Computed values

r2SCAN run on triclinic Ge₄NaO₁₃Pr₃ in P1̄ finished: 5d orbital population per Pr atom (occupied states) = 1.1, praseodymium 5d band centre (filled states only, valence band top at zero) = -2.44 eV, 4s orbital population per Ge atom (occupied states) = 0.6, germanium 4s band centre (filled states only, valence band top at zero) = -6.81 eV, 4p orbital population per Ge atom (occupied states) = 1.0, germanium 4p band centre (filled states only, valence band top at zero) = -3.75 eV
HSE06 run on tetragonal AgFeOSe in P4/nmm finished: theoretical smallest valence-to-conduction band separation at the same k-point = 1.35 eV
r2SCAN run on cubic Rh₄Sb₁₂Sr in Im3̄ finished: imaginary part of the dielectric constant due to interband transitions at 3 eV = 23, imaginary part of the dielectric constant due to interband transitions at 5 eV = 8.3
r²SCAN+U run on Cu3Co(OH)6Cl2 in C2/m finished: theoretical smallest valence-to-conduction band separation at the same k-point = 2.02 eV
r2SCAN run on orthorhombic Au₉Ca₂Ga₃ in C222 finished: imaginary part of the dielectric constant due to interband transitions at 3 eV = 7.9, imaginary part of the dielectric constant due to interband transitions at 5 eV = 5.5
r2SCAN run on NZP-type CaO₂₄P₆Ti₄ finished: Bader volume averaged over Ca sites = 13.3 Å³, Bader volume averaged over Ti sites = 6.8 Å³, Bader volume averaged over P sites = 2.7 Å³, Bader volume averaged over O sites = 15.7 Å³
r²SCAN+rVV10 run on triclinic C₈H₂₂MnSi₂ in P1̄ finished: m_h* (3° from a) = 4.7 m₀, hole mass along an axis tilted 9° from [011] = 38 m₀
r2SCAN run on monoclinic As₂Be₃O₈ in C2/c finished: closest Be–O contact distance = 1.56 Å, closest As–O contact distance = 1.65 Å
r2SCAN run on monoclinic K₂CmF₇ in C2/c finished: E_f = -2.99 eV/atom
r2SCAN run on tetragonal Al₂MgSc in P4/mmm finished: average volume per atom = 18.6 Å³ per atom
r²SCAN+rVV10 run on Ra(OH)Br·2H2O in P4/nmm finished: 2p orbital population per O atom (occupied states) = 5.1, oxygen 2p band centre (filled states only, valence band top at zero) = -2.66 eV, 1s orbital population per H atom (occupied states) = 0.4, hydrogen 1s band centre (filled states only, valence band top at zero) = -5.97 eV, 4p orbital population per Br atom (occupied states) = 5.8, bromine 4p band centre (filled states only, valence band top at zero) = -0.85 eV
r2SCAN run on rhombohedral NaO₂Tl in R3̄m finished: 6s orbital population per Tl atom (occupied states) = 0.8, thallium 6s band centre (filled states only, valence band top at zero) = -4.89 eV, 6p orbital population per Tl atom (occupied states) = 0.8, thallium 6p band centre (filled states only, valence band top at zero) = -2.50 eV, 2p orbital population per O atom (occupied states) = 5.0, oxygen 2p band centre (filled states only, valence band top at zero) = -1.58 eV
r2SCAN run on monoclinic Cu₃Te₄ in C2/m finished: Cu 3d partial density of states at the Fermi level per eV per Cu atom = 0.21, Te 5s partial density of states at the Fermi level per eV per Te atom = 0.018, Te 5p partial density of states at the Fermi level per eV per Te atom = 0.68
r²SCAN+rVV10 run on monoclinic Cl₆K₂Th in P2₁/c finished: energy offset between the first and second valence bands = 0.00 eV
r2SCAN run on monoclinic Cu₂Ga₂Ni₃ in C2/m finished: compression modulus = 167 GPa
r²SCAN+rVV10 run on WMoTeSe3 in P3m1 finished: energy offset between the first and second valence bands = 1.10 eV